Computed values

orthorhombic Zn2SiO5 [Imm2, orthorhombic] / r2SCAN (remark: signs depend on the cell's orientation) / electrooptic constant r13: 0.61 pm/V / electrooptic constant r42: -0.34 pm/V / electrooptic constant r33: 0.29 pm/V / electrooptic constant r51: -0.23 pm/V / electrooptic constant r23: 0.12 pm/V
AgScTe2 [R3m] / r2SCAN+rVV10 and r2SCAN / piezoelectric stress coefficient e_33 maximized over crystal orientation: 0.30 C/m² / effective d_33 along the optimum direction: 12.5 pC/N / largest piezoelectric shear constant d: 23.5 pC/N / magnitude of the piezoelectric charge constant under hydrostatic pressure: 2.4 pC/N / maximum longitudinal piezoelectric voltage coefficient: 73.3 mV m/N / highest thickness coupling coefficient k_t²: 0.8 %